1. C2H10N2OSe3W (space group P21/c): HSE06+D3 calculated minimum vertical band gap 2.901 eV
2. Nb2Co2SiGe (space group P-4m2), -1.2% strain applied along the [001] axis: GGA-PBEsol direction-averaged hole mass mh (harmonic mean) 0.564 m0, E_strain 1.913 meV/atom, uniaxial stress σ (positive in tension) -3.495 GPa
3. CuNi5Sb2 (space group I4/mmm): PBEsol+DMFT largest persistent d-electron local moment in the paramagnet 0.132 μ_B, maximum instantaneous local moment of a d shell 0.984 μ_B, quasiparticle mass renormalization 1.481
4. HgSnSe (space group P4/nmm): GGA-PBEsol volume per atom 26.0 A^3/atom